Simulation summary

Al₃Ga₂In₂As₇ (Cm) was studied in vdW-DF3-opt1, where its theoretical E_gap (HOMO-LUMO) equals 0.134 eV.
A neutral aluminum-site vacancy in Al₂TiLa₃O₉ (Cmmm) (30 atoms per supercell) was studied in HSE06, where its average DOS within approximately ±0.4 eV of the Fermi level equals 0.000 states/eV per atom, its total spin magnetic moment of the cell equals 1 Bohr magnetons and its highest spin magnetic moment among all atomic sites equals 0.645 Bohr magnetons.
A neutral hydrogen interstitial in ZnHg₃CdS₅ (Cm) (30-atom supercell, referenced to the pure elements) was studied in PBEsol (remark: doubtful), where its formation enthalpy equals 0.97 eV.
A neutral native oxygen interstitial in MnBi₂ZnO₆ (R3) (30-atom supercell, referenced to the pure elements) was studied in r2SCAN+rVV10 (remark: doubtful: it includes the strain energy of another functional's geometry), where its formation enthalpy equals 1.02 eV.